Relaxed structures from a DFT study of Ti(NMe2)4 adsorbed on fluorinated rutile SnO2(110), with 4.7 terminal F and 4.7 bridging F per nm²

They can include metastable forms and reference structures, such as a clean host or a free molecule. Learned potentials proposed many of the starting structures, and made any amorphous part.

A slab (C8F24H24N4O84Sn48Ti), relaxed in r2SCAN+rVV10 with the first 78 atoms held:
193
Lattice="11.7086 0 0 4.0184 10.9974 0 0 0 38" pbc="T T F"
F 2.622 1.834 5.001
F 5.241 3.667 5.001
F 7.865 5.499 5.001
F 10.487 7.33 5.001
F 13.108 9.16 5.001
F 4.019 10.996 5
F 7.162 0.92 5.77
F 9.783 2.751 5.77
F 12.404 4.586 5.769
F 3.317 6.419 5.77
F 5.939 8.251 5.77
F 8.559 10.085 5.769
Sn 11.705 0.003 6.897
Sn 2.618 1.837 6.897
Sn 5.239 3.67 6.898
Sn 7.86 5.502 6.898
Sn 10.481 7.336 6.897
Sn 13.102 9.168 6.897
O 9.626 0.186 7.003
O 4.697 1.655 7.011
O 12.247 2.019 7.004
O 7.318 3.487 7.01
O 3.159 3.853 7.006
O 9.939 5.321 7.011
O 5.781 5.686 7.006
O 12.559 7.154 7.012
O 8.402 7.519 7.005
O 3.473 8.987 7.01
O 11.023 9.352 7.005
O 6.094 10.82 7.011
Sn 5.851 0.004 7.1
Sn 8.472 1.837 7.101
Sn 11.093 3.67 7.098
Sn 13.714 5.503 7.1
Sn 4.627 7.336 7.1
Sn 7.248 9.169 7.099
O 7.161 0.921 8.353
O 9.782 2.755 8.352
O 12.402 4.587 8.352
O 3.316 6.42 8.352
O 5.937 8.254 8.352
O 8.558 10.087 8.352
O 11.704 0.006 8.982
O 2.617 1.838 8.983
O 5.239 3.671 8.984
O 7.86 5.503 8.984
O 10.481 7.336 8.983
O 13.102 9.17 8.983
Sn 1.308 0.92 10.277
Sn 3.929 2.753 10.277
Sn 6.55 4.586 10.278
Sn 9.171 6.419 10.278
Sn 11.792 8.252 10.277
Sn 14.413 10.085 10.277
O 9.217 0.771 10.363
Sn 7.162 0.921 10.416
O 5.106 1.071 10.364
O 11.839 2.604 10.364
Sn 9.783 2.753 10.415
O 7.727 2.903 10.363
O 2.751 4.437 10.364
Sn 12.404 4.586 10.414
O 10.348 4.736 10.364
O 5.373 6.27 10.362
Sn 3.317 6.42 10.415
O 12.969 6.569 10.362
O 7.994 8.103 10.363
Sn 5.938 8.252 10.415
O 3.882 8.402 10.363
O 10.614 9.936 10.362
Sn 8.559 10.085 10.415
O 6.503 10.235 10.362
O 11.706 0.004 11.594
O 2.618 1.837 11.595
O 5.239 3.671 11.595
O 7.86 5.504 11.595
O 10.482 7.336 11.595
O 13.102 9.169 11.594
O 7.16 0.922 12.461
O 9.787 2.758 12.465
O 12.405 4.59 12.468
O 3.316 6.421 12.469
O 5.935 8.253 12.469
O 8.553 10.082 12.467
Sn 11.705 0.005 13.626
Sn 2.617 1.837 13.626
Sn 5.238 3.671 13.624
Sn 7.86 5.504 13.625
Sn 10.481 7.338 13.628
Sn 13.101 9.169 13.626
O 9.648 0.154 13.715
O 4.674 1.687 13.715
O 12.27 1.987 13.722
O 7.295 3.52 13.717
O 3.183 3.818 13.721
O 9.917 5.356 13.723
O 5.805 5.651 13.723
O 12.536 7.189 13.726
O 8.426 7.487 13.723
O 3.447 9.022 13.729
O 11.046 9.321 13.714
O 6.07 10.852 13.722
Sn 5.848 0.003 13.761
Sn 8.474 1.839 13.76
Sn 11.097 3.674 13.777
Sn 13.715 5.504 13.782
Sn 4.626 7.335 13.782
Sn 7.245 9.168 13.782
O 7.164 0.915 15.082
O 9.775 2.751 15.091
O 12.401 4.588 15.103
O 3.315 6.42 15.102
O 5.939 8.249 15.101
O 8.569 10.091 15.1
O 11.693 0.019 15.717
O 2.626 1.826 15.716
O 5.242 3.658 15.711
O 7.868 5.496 15.714
O 10.476 7.357 15.722
O 13.084 9.185 15.722
Sn 3.923 2.756 16.949
Sn 6.545 4.592 16.937
Sn 14.416 10.081 16.945
Sn 1.305 0.923 16.953
Sn 9.17 6.424 16.953
Sn 11.793 8.251 16.962
O 9.228 0.737 17.14
Sn 7.166 0.923 17.132
O 11.854 2.569 17.12
Sn 9.783 2.761 17.149
O 7.689 2.924 17.138
O 2.768 4.402 17.104
O 10.322 4.77 17.108
O 5.397 6.238 17.103
O 12.947 6.604 17.123
O 8.022 8.079 17.121
O 3.856 8.432 17.111
O 6.471 10.268 17.088
O 5.11 1.114 17.151
Sn 12.403 4.589 17.18
Sn 3.318 6.416 17.177
Sn 5.936 8.252 17.177
O 10.644 9.921 17.191
Sn 8.546 10.095 17.163
F 11.7 0.003 18.318
F 2.622 1.833 18.316
F 5.225 3.675 18.301
F 7.86 5.499 18.311
F 10.483 7.33 18.323
F 13.112 9.176 18.33
F 9.719 2.755 19.082
F 12.384 4.558 19.101
F 3.342 6.381 19.097
F 5.947 8.255 19.096
F 8.474 10.168 19.085
F 7.282 0.955 19.172
H 11.478 9.522 20.046
H 6.127 4.645 20.175
H 9.888 8.802 20.295
H 7.633 3.753 20.392
H 10.674 0.519 20.48
H 4.054 3.655 20.669
H 13.292 10.442 20.682
C 10.709 9.327 20.792
C 6.671 3.99 20.862
C 9.837 0.259 21.138
N 5.905 2.783 21.128
Ti 6.997 1.262 21.192
H 10.582 2.781 21.227
N 9.016 1.413 21.361
C 4.516 3.029 21.441
N 10.233 10.561 21.372
H 3.963 2.091 21.491
H 8.217 10.013 21.538
H 11.132 8.659 21.558
H 6.863 4.577 21.774
C 9.755 2.519 21.895
H 9.124 3.397 22.022
H 14.294 10.896 22.084
C 9.036 10.386 22.163
H 4.405 3.558 22.4
H 4.712 0.333 22.62
H 10.189 2.251 22.874
H 9.208 9.667 22.978
N 7.338 1.328 23.215
H 11.961 10.327 23.272
H 6.821 3.326 23.523
C 7.93 0.215 23.904
C 7.317 2.504 24.033
H 8.96 0.441 24.228
H 8.335 2.82 24.32
H 11.38 10.984 24.818
H 6.788 2.3 24.976

A slab (C8F24H24N4O84Sn48Ti, net moment 2 μB), relaxed in r2SCAN+rVV10 with the first 78 atoms held:
193
Lattice="11.7086 0 0 4.0184 10.9974 0 0 0 38" pbc="T T F"
F 2.622 1.834 5.001
F 5.241 3.667 5.001
F 7.865 5.499 5.001
F 10.487 7.33 5.001
F 13.108 9.16 5.001
F 4.019 10.996 5
F 7.162 0.92 5.77
F 9.783 2.751 5.77
F 12.404 4.586 5.769
F 3.317 6.419 5.77
F 5.939 8.251 5.77
F 8.559 10.085 5.769
Sn 11.705 0.003 6.897
Sn 2.618 1.837 6.897
Sn 5.239 3.67 6.898
Sn 7.86 5.502 6.898
Sn 10.481 7.336 6.897
Sn 13.102 9.168 6.897
O 9.626 0.186 7.003
O 4.697 1.655 7.011
O 12.247 2.019 7.004
O 7.318 3.487 7.01
O 3.159 3.853 7.006
O 9.939 5.321 7.011
O 5.781 5.686 7.006
O 12.559 7.154 7.012
O 8.402 7.519 7.005
O 3.473 8.987 7.01
O 11.023 9.352 7.005
O 6.094 10.82 7.011
Sn 5.851 0.004 7.1
Sn 8.472 1.837 7.101
Sn 11.093 3.67 7.098
Sn 13.714 5.503 7.1
Sn 4.627 7.336 7.1
Sn 7.248 9.169 7.099
O 7.161 0.921 8.353
O 9.782 2.755 8.352
O 12.402 4.587 8.352
O 3.316 6.42 8.352
O 5.937 8.254 8.352
O 8.558 10.087 8.352
O 11.704 0.006 8.982
O 2.617 1.838 8.983
O 5.239 3.671 8.984
O 7.86 5.503 8.984
O 10.481 7.336 8.983
O 13.102 9.17 8.983
Sn 1.308 0.92 10.277
Sn 3.929 2.753 10.277
Sn 6.55 4.586 10.278
Sn 9.171 6.419 10.278
Sn 11.792 8.252 10.277
Sn 14.413 10.085 10.277
O 9.217 0.771 10.363
Sn 7.162 0.921 10.416
O 5.106 1.071 10.364
O 11.839 2.604 10.364
Sn 9.783 2.753 10.415
O 7.727 2.903 10.363
O 2.751 4.437 10.364
Sn 12.404 4.586 10.414
O 10.348 4.736 10.364
O 5.373 6.27 10.362
Sn 3.317 6.42 10.415
O 12.969 6.569 10.362
O 7.994 8.103 10.363
Sn 5.938 8.252 10.415
O 3.882 8.402 10.363
O 10.614 9.936 10.362
Sn 8.559 10.085 10.415
O 6.503 10.235 10.362
O 11.706 0.004 11.594
O 2.618 1.837 11.595
O 5.239 3.671 11.595
O 7.86 5.504 11.595
O 10.482 7.336 11.595
O 13.102 9.169 11.594
O 7.164 0.919 12.462
O 9.788 2.755 12.466
O 12.407 4.586 12.467
O 3.318 6.418 12.468
O 5.937 8.249 12.467
O 8.556 10.081 12.465
Sn 11.707 0.004 13.625
Sn 2.62 1.836 13.627
Sn 5.241 3.67 13.627
Sn 7.861 5.5 13.628
Sn 10.482 7.335 13.625
Sn 13.104 9.168 13.624
O 9.65 0.154 13.714
O 4.677 1.687 13.713
O 12.273 1.986 13.721
O 7.296 3.518 13.712
O 3.186 3.817 13.728
O 9.917 5.352 13.72
O 5.806 5.65 13.725
O 12.537 7.187 13.719
O 8.426 7.482 13.722
O 3.451 9.02 13.718
O 11.047 9.319 13.716
O 6.072 10.851 13.72
Sn 5.851 0.003 13.762
Sn 8.475 1.837 13.763
Sn 11.098 3.671 13.78
Sn 13.716 5.503 13.78
Sn 4.627 7.335 13.781
Sn 7.246 9.165 13.777
O 7.159 0.926 15.086
O 9.774 2.748 15.096
O 12.403 4.59 15.098
O 3.318 6.418 15.099
O 5.94 8.251 15.099
O 8.568 10.088 15.091
O 11.699 0.014 15.714
O 2.635 1.821 15.717
O 5.258 3.651 15.722
O 7.867 5.48 15.719
O 10.476 7.343 15.713
O 13.1 9.178 15.709
Sn 3.928 2.756 16.949
Sn 9.173 6.414 16.95
Sn 11.797 8.247 16.939
Sn 14.42 10.082 16.946
Sn 1.311 0.917 16.952
Sn 6.55 4.586 16.961
O 9.216 0.726 17.141
Sn 7.16 0.918 17.142
O 5.097 1.102 17.147
O 11.873 2.57 17.079
O 2.778 4.405 17.108
O 10.321 4.758 17.115
O 5.396 6.233 17.116
O 12.945 6.6 17.099
O 8.02 8.067 17.096
O 3.866 8.435 17.098
O 10.653 9.914 17.139
Sn 8.56 10.075 17.149
O 6.489 10.268 17.112
Sn 9.798 2.743 17.157
O 7.702 2.918 17.182
Sn 12.407 4.585 17.174
Sn 3.316 6.422 17.174
Sn 5.94 8.249 17.176
F 11.702 0.006 18.311
F 2.622 1.836 18.317
F 5.234 3.664 18.328
F 7.86 5.509 18.318
F 10.481 7.338 18.307
F 13.119 9.163 18.297
F 9.879 2.668 19.077
F 12.393 4.582 19.092
F 3.291 6.459 19.093
F 5.958 8.275 19.096
F 8.606 10.055 19.078
F 7.076 0.906 19.169
H 6.885 3.318 20.057
H 12.206 8.168 20.18
H 8.472 4.056 20.28
H 3.735 1.284 20.351
H 10.691 9.05 20.408
H 5.069 2.417 20.645
H 14.269 9.193 20.607
C 7.664 3.526 20.791
C 11.661 8.822 20.867
C 4.502 1.592 21.073
N 12.416 10.035 21.123
Ti 7.346 0.596 21.232
H 7.866 10.025 21.231
N 5.347 0.471 21.381
N 8.159 2.303 21.374
C 13.816 9.809 21.393
H 14.358 10.756 21.435
H 10.178 2.85 21.481
H 7.246 4.197 21.557
H 11.482 8.238 21.782
C 8.639 10.356 21.931
H 3.98 1.952 21.972
C 9.371 2.496 22.134
H 9.301 9.516 22.139
H 13.965 9.278 22.346
H 9.684 1.564 22.61
H 9.22 3.241 22.93
H 8.149 10.653 22.871
N 7.154 0.519 23.257
H 6.541 2.517 23.358
H 11.72 9.519 23.542
C 6.597 1.631 23.987
C 11.26 10.343 24.083
H 5.586 1.397 24.358
H 10.268 10.024 24.44
H 7.211 1.862 24.869
H 11.86 10.55 24.981

A slab (C8F24H24N4O84Sn48Ti, net moment 0.4 μB), relaxed in r2SCAN+rVV10 with the first 78 atoms held:
193
Lattice="11.7086 0 0 4.0184 10.9974 0 0 0 38" pbc="T T F"
F 2.622 1.834 5.001
F 5.241 3.667 5.001
F 7.865 5.499 5.001
F 10.487 7.33 5.001
F 13.108 9.16 5.001
F 4.019 10.996 5
F 7.162 0.92 5.77
F 9.783 2.751 5.77
F 12.404 4.586 5.769
F 3.317 6.419 5.77
F 5.939 8.251 5.77
F 8.559 10.085 5.769
Sn 11.705 0.003 6.897
Sn 2.618 1.837 6.897
Sn 5.239 3.67 6.898
Sn 7.86 5.502 6.898
Sn 10.481 7.336 6.897
Sn 13.102 9.168 6.897
O 9.626 0.186 7.003
O 4.697 1.655 7.011
O 12.247 2.019 7.004
O 7.318 3.487 7.01
O 3.159 3.853 7.006
O 9.939 5.321 7.011
O 5.781 5.686 7.006
O 12.559 7.154 7.012
O 8.402 7.519 7.005
O 3.473 8.987 7.01
O 11.023 9.352 7.005
O 6.094 10.82 7.011
Sn 5.851 0.004 7.1
Sn 8.472 1.837 7.101
Sn 11.093 3.67 7.098
Sn 13.714 5.503 7.1
Sn 4.627 7.336 7.1
Sn 7.248 9.169 7.099
O 7.161 0.921 8.353
O 9.782 2.755 8.352
O 12.402 4.587 8.352
O 3.316 6.42 8.352
O 5.937 8.254 8.352
O 8.558 10.087 8.352
O 11.704 0.006 8.982
O 2.617 1.838 8.983
O 5.239 3.671 8.984
O 7.86 5.503 8.984
O 10.481 7.336 8.983
O 13.102 9.17 8.983
Sn 1.308 0.92 10.277
Sn 3.929 2.753 10.277
Sn 6.55 4.586 10.278
Sn 9.171 6.419 10.278
Sn 11.792 8.252 10.277
Sn 14.413 10.085 10.277
O 9.217 0.771 10.363
Sn 7.162 0.921 10.416
O 5.106 1.071 10.364
O 11.839 2.604 10.364
Sn 9.783 2.753 10.415
O 7.727 2.903 10.363
O 2.751 4.437 10.364
Sn 12.404 4.586 10.414
O 10.348 4.736 10.364
O 5.373 6.27 10.362
Sn 3.317 6.42 10.415
O 12.969 6.569 10.362
O 7.994 8.103 10.363
Sn 5.938 8.252 10.415
O 3.882 8.402 10.363
O 10.614 9.936 10.362
Sn 8.559 10.085 10.415
O 6.503 10.235 10.362
O 11.706 0.004 11.594
O 2.618 1.837 11.595
O 5.239 3.671 11.595
O 7.86 5.504 11.595
O 10.482 7.336 11.595
O 13.102 9.169 11.594
O 7.161 0.922 12.462
O 9.786 2.757 12.465
O 12.405 4.589 12.467
O 3.316 6.421 12.468
O 5.936 8.252 12.468
O 8.554 10.083 12.466
Sn 11.705 0.005 13.626
Sn 2.618 1.837 13.626
Sn 5.238 3.671 13.624
Sn 7.861 5.504 13.625
Sn 10.482 7.338 13.628
Sn 13.102 9.169 13.627
O 9.648 0.154 13.713
O 4.675 1.687 13.714
O 12.271 1.987 13.72
O 7.295 3.52 13.716
O 3.183 3.818 13.719
O 9.917 5.356 13.721
O 5.806 5.651 13.72
O 12.537 7.189 13.724
O 8.426 7.486 13.721
O 3.448 9.021 13.726
O 11.047 9.32 13.713
O 6.07 10.852 13.721
Sn 5.849 0.004 13.763
Sn 8.473 1.838 13.762
Sn 11.097 3.674 13.776
Sn 13.716 5.503 13.781
Sn 4.627 7.335 13.781
Sn 7.245 9.167 13.78
O 7.166 0.914 15.086
O 9.776 2.75 15.09
O 12.403 4.587 15.099
O 3.316 6.42 15.099
O 5.94 8.249 15.098
O 8.569 10.09 15.096
O 11.691 0.018 15.716
O 2.626 1.826 15.714
O 5.244 3.659 15.71
O 7.868 5.494 15.713
O 10.476 7.357 15.719
O 13.086 9.186 15.721
Sn 3.924 2.756 16.947
Sn 6.546 4.59 16.939
Sn 9.171 6.424 16.95
Sn 14.416 10.081 16.949
Sn 1.306 0.923 16.951
Sn 11.794 8.251 16.959
O 9.229 0.738 17.146
Sn 7.166 0.921 17.142
O 5.109 1.113 17.141
O 11.855 2.569 17.112
Sn 9.783 2.762 17.148
O 7.691 2.923 17.139
O 2.769 4.402 17.098
O 10.324 4.771 17.096
O 5.399 6.238 17.099
O 12.948 6.604 17.115
O 8.023 8.078 17.116
O 3.857 8.432 17.108
O 6.472 10.267 17.081
Sn 12.404 4.588 17.176
Sn 3.319 6.415 17.174
Sn 5.937 8.252 17.174
O 10.643 9.918 17.18
Sn 8.546 10.094 17.158
F 11.704 0.004 18.316
F 2.623 1.834 18.312
F 5.226 3.674 18.298
F 7.863 5.5 18.307
F 10.485 7.328 18.317
F 13.11 9.173 18.327
F 9.736 2.78 19.078
F 12.386 4.562 19.096
F 3.344 6.379 19.093
F 5.95 8.254 19.092
F 8.472 10.169 19.078
F 7.251 0.931 19.169
H 11.46 9.518 20.066
H 6.13 4.677 20.19
H 9.875 8.777 20.294
H 10.611 0.566 20.367
H 7.647 3.8 20.416
H 4.07 3.648 20.618
H 13.284 10.437 20.627
C 10.682 9.314 20.8
C 6.676 4.021 20.874
C 9.829 0.259 21.072
N 5.926 2.803 21.121
Ti 6.98 1.25 21.232
H 10.491 2.819 21.238
N 8.983 1.382 21.372
H 3.986 2.073 21.423
C 4.525 3.021 21.395
N 10.183 10.541 21.373
H 8.17 9.977 21.508
H 11.1 8.651 21.573
H 6.851 4.6 21.794
C 9.708 2.492 21.93
H 14.349 10.887 21.978
H 9.048 3.334 22.131
C 8.98 10.347 22.148
H 4.376 3.538 22.355
H 4.646 0.284 22.616
H 10.187 2.192 22.875
H 9.147 9.613 22.952
N 7.186 1.323 23.253
H 11.831 10.325 23.343
H 6.625 3.315 23.548
C 7.756 0.213 23.975
C 7.095 2.494 24.083
H 8.768 0.451 24.337
H 8.088 2.82 24.432
H 11.17 10.972 24.862
H 6.505 2.278 24.986

A slab (C8F24H24N4O84Sn48Ti), relaxed in r2SCAN+rVV10 with the first 78 atoms held:
193
Lattice="11.7086 0 0 4.0184 10.9974 0 0 0 38" pbc="T T F"
F 2.622 1.834 5.001
F 5.241 3.667 5.001
F 7.865 5.499 5.001
F 10.487 7.33 5.001
F 13.108 9.16 5.001
F 4.019 10.996 5
F 7.162 0.92 5.77
F 9.783 2.751 5.77
F 12.404 4.586 5.769
F 3.317 6.419 5.77
F 5.939 8.251 5.77
F 8.559 10.085 5.769
Sn 11.705 0.003 6.897
Sn 2.618 1.837 6.897
Sn 5.239 3.67 6.898
Sn 7.86 5.502 6.898
Sn 10.481 7.336 6.897
Sn 13.102 9.168 6.897
O 9.626 0.186 7.003
O 4.697 1.655 7.011
O 12.247 2.019 7.004
O 7.318 3.487 7.01
O 3.159 3.853 7.006
O 9.939 5.321 7.011
O 5.781 5.686 7.006
O 12.559 7.154 7.012
O 8.402 7.519 7.005
O 3.473 8.987 7.01
O 11.023 9.352 7.005
O 6.094 10.82 7.011
Sn 5.851 0.004 7.1
Sn 8.472 1.837 7.101
Sn 11.093 3.67 7.098
Sn 13.714 5.503 7.1
Sn 4.627 7.336 7.1
Sn 7.248 9.169 7.099
O 7.161 0.921 8.353
O 9.782 2.755 8.352
O 12.402 4.587 8.352
O 3.316 6.42 8.352
O 5.937 8.254 8.352
O 8.558 10.087 8.352
O 11.704 0.006 8.982
O 2.617 1.838 8.983
O 5.239 3.671 8.984
O 7.86 5.503 8.984
O 10.481 7.336 8.983
O 13.102 9.17 8.983
Sn 1.308 0.92 10.277
Sn 3.929 2.753 10.277
Sn 6.55 4.586 10.278
Sn 9.171 6.419 10.278
Sn 11.792 8.252 10.277
Sn 14.413 10.085 10.277
O 9.217 0.771 10.363
Sn 7.162 0.921 10.416
O 5.106 1.071 10.364
O 11.839 2.604 10.364
Sn 9.783 2.753 10.415
O 7.727 2.903 10.363
O 2.751 4.437 10.364
Sn 12.404 4.586 10.414
O 10.348 4.736 10.364
O 5.373 6.27 10.362
Sn 3.317 6.42 10.415
O 12.969 6.569 10.362
O 7.994 8.103 10.363
Sn 5.938 8.252 10.415
O 3.882 8.402 10.363
O 10.614 9.936 10.362
Sn 8.559 10.085 10.415
O 6.503 10.235 10.362
O 11.706 0.004 11.594
O 2.618 1.837 11.595
O 5.239 3.671 11.595
O 7.86 5.504 11.595
O 10.482 7.336 11.595
O 13.102 9.169 11.594
O 7.163 0.919 12.465
O 9.784 2.755 12.465
O 12.402 4.588 12.465
O 3.314 6.422 12.464
O 5.939 8.254 12.464
O 8.56 10.084 12.466
Sn 11.708 0.007 13.627
Sn 2.619 1.839 13.629
Sn 5.239 3.671 13.629
Sn 7.859 5.503 13.627
Sn 10.48 7.335 13.624
Sn 13.104 9.171 13.623
O 9.652 0.155 13.715
O 4.674 1.688 13.715
O 12.272 1.988 13.715
O 7.294 3.521 13.713
O 3.183 3.821 13.715
O 9.914 5.354 13.715
O 5.803 5.653 13.713
O 12.537 7.189 13.718
O 8.425 7.485 13.714
O 3.451 9.022 13.714
O 11.047 9.318 13.718
O 6.072 10.854 13.715
Sn 5.85 0.004 13.774
Sn 8.473 1.839 13.771
Sn 11.094 3.672 13.777
Sn 13.713 5.503 13.773
Sn 4.627 7.338 13.769
Sn 7.25 9.17 13.776
O 7.163 0.922 15.087
O 9.783 2.753 15.092
O 12.405 4.589 15.095
O 3.316 6.422 15.086
O 5.936 8.255 15.089
O 8.559 10.087 15.095
O 0.004 0.01 15.715
O 2.62 1.839 15.718
O 5.237 3.669 15.717
O 7.854 5.5 15.713
O 10.476 7.333 15.708
O 13.108 9.174 15.708
Sn 9.165 6.417 16.946
Sn 11.791 8.253 16.924
Sn 14.418 10.09 16.943
Sn 1.311 0.926 16.958
Sn 3.928 2.756 16.96
Sn 6.547 4.585 16.957
O 9.241 0.739 17.107
O 5.084 1.101 17.111
O 11.864 2.577 17.113
O 7.703 2.933 17.107
O 2.773 4.41 17.113
O 10.325 4.771 17.099
O 5.391 6.238 17.104
O 12.947 6.609 17.102
O 8.016 8.071 17.097
O 3.861 8.438 17.103
O 10.644 9.903 17.102
O 6.481 10.268 17.122
Sn 7.161 0.925 17.15
Sn 9.783 2.757 17.161
Sn 12.403 4.59 17.168
Sn 3.318 6.422 17.15
Sn 5.94 8.251 17.156
Sn 8.56 10.085 17.17
F 11.697 0.008 18.317
F 2.619 1.839 18.318
F 5.239 3.671 18.316
F 7.859 5.505 18.31
F 10.481 7.343 18.302
F 13.104 9.169 18.312
F 7.168 0.884 19.08
F 9.781 2.758 19.082
F 12.393 4.642 19.092
F 3.293 6.459 19.082
F 5.939 8.233 19.081
F 8.601 10.052 19.094
H 11.3 9.836 19.947
H 13.179 7.119 20.025
H 5.216 9.94 20.428
H 11.499 6.764 20.494
H 9.811 0.229 20.553
H 10.281 8.573 20.658
C 12.439 7.194 20.836
H 4.482 7.596 20.757
H 8.512 1.355 20.906
C 11.111 9.251 20.861
C 9.446 0.948 21.301
N 12.306 8.562 21.259
H 0.419 0.23 21.385
H 10.185 1.755 21.355
C 4.816 10.206 21.41
H 12.85 6.588 21.649
H 10.833 10 21.607
C 4.191 7.891 21.768
N 3.769 9.284 21.803
H 3.375 7.228 22.081
H 5.649 10.16 22.124
H 5.041 7.722 22.443
Ti 13.74 9.501 22.456
N 9.253 0.302 22.594
H 7.751 1.585 23.316
C 8.732 1.184 23.606
H 9.402 2.041 23.755
N 13.505 8.61 24.114
H 11.58 9.464 24.05
H 3.618 7.649 24.471
H 8.631 0.662 24.558
C 12.184 8.804 24.682
H 11.645 7.851 24.772
C 14.336 7.743 24.912
H 13.897 6.739 25.001
H 12.238 9.257 25.681
H 14.45 8.14 25.93
